Computed values

Calculations on an O atom (bonded to 1 Ga and 3 Zn; 2.64 Å from the defect) at interstitial H (charge -1; as H on metal; nearest metals Zn at 1.7 Å, Zn at 1.7 Å, Ga at 2.2 Å, In at 2.8 Å and In at 3.0 Å) in amorphous InGaZnO4 (a-InGaZnO4) with r²SCAN (remark: not checked against measurements; a learned potential made the glass; usually not the lowest form at this charge; without the cell's charged background, about 0.2 eV higher per unit of positive charge; with the core hole its sign may differ) yield an initial-state O 1s binding-energy shift (relative to its element's mean in the defect-free film) of 0.10 eV and an initial-state O 1s binding-energy shift (relative to the same atom without the defect) of -0.37 eV.
Calculations on a C atom (in a molecule with no bond to the surface; bonded to H, O and C) of intact adsorbed benzaldehyde on silanol-terminated SiO2 (α-cristobalite, (101) face) with 4.9 single ≡Si–OH sites per nm² (adsorbate coverage of 0.61 per nm²) with r2SCAN on r2SCAN+rVV10 geometries yield a Bader charge of C (ground state) of 0.94 e.
Calculations on the reaction O-H* + HfCp2Cl2 → O-Hf(C5H5)Cl2* + CpH (HfCp2Cl2 = dichlorobis(cyclopentadienyl)hafnium) at a full inhibitor layer of acetic acid (bound by AcOH + OH* → C2H3O2* + H2O; 6.7 per nm²), less one molecule per cell, on OH-terminated amorphous HfO2 (6.7 OH nm⁻²) (in-plane cell area 1.19 nm²) with r2SCAN+rVV10 (remark: not checked against measurements; a surface atom is drawn up, over an unknown barrier; from a constrained structure, not a true saddle; one patch of a glass that a learned potential made; the true top may be higher) yield a transition-state energy (relative to the separated reactants) of 0.74 eV, an activation barrier (from the adsorbed state) of 1.50 eV and a shift of the transition-state energy by the inhibitor (inhibited less uninhibited surface, each at its best site) of 1.44 eV.
With harmonic transition-state theory on rev-vdW-DF2, we obtain for the reaction Ru(PhEt)(chd)* → Ru(cyclo[CH2CHCHCHCHCH])(PhEt)* + H* on Ru(0001) precovered with 7.5 O per nm² (1.59 nm² cell, PhEt: ethylbenzene, chd: 1,3-cyclohexadiene) (remark: this method missed its lab check on clean surfaces' barriers; any barrier to entering the layer is left out; may be too fast, as any rise to the separated fragments isn't counted) a log10 of the reaction probability per collision from the gas (300 °C, if the layer doesn't block it) of 0.0.
Calculations on a surface Si atom (bonded to 3 Si, and to F of the adsorbate; 0.5 Å below the adsorbate-free surface's top heavy atom) beside intact adsorbed SiMe3F on adsorbate-free Si(100) with buckled Si-Si dimers in a p(2×2) arrangement (adsorbate coverage of 0.85 per nm²) with r2SCAN ΔSCF on r2SCAN+rVV10 geometries (remark: its lab check passed, but had no case like this; at best metastable, as a reacted form is lower) yield a core-level Si 2p3/2 binding energy (from the vacuum level of the adsorbate-free surface, calibrated to one measured line) of 105.31 eV, a core-level Si 2p3/2 binding-energy shift (relative to the substrate's own line) of 1.06 eV, an initial-state part of the Si 2p3/2 shift (relative to the substrate's own line) of 1.01 eV and a final-state (screening) part of the Si 2p3/2 shift (relative to the substrate's own line) of 0.05 eV.
With r2SCAN+rVV10, we obtain for the reaction Mo(PhEt)2 → Mo(PhEt)* + PhEt* (Mo(PhEt)2 = bis(ethylbenzene)molybdenum) at a full inhibitor layer of bis(dimethylamino)dimethylsilane (bound by SiMe2(NMe2)2 → SiC6H17N2* + ½ H2; 2.0 per nm²) on bare Mo(110) (1.54 nm² cell) (remark: not checked against measurements; a structure isn't fully relaxed; the inhibitors move aside, over an unknown barrier) a reaction energy (from the separated reactants to the adsorbed products) of -0.93 eV.
With r2SCAN+rVV10, we obtain for a single Cu adatom at a close-packed Cu(100) step with Zn occupying half of the edge sites in alternation (remark: this method missed its lab check on metal adatoms; the added element's arrangement is assumed) an adsorption energy at the step's foot, from the free atom (negative if bound) of -3.846 eV.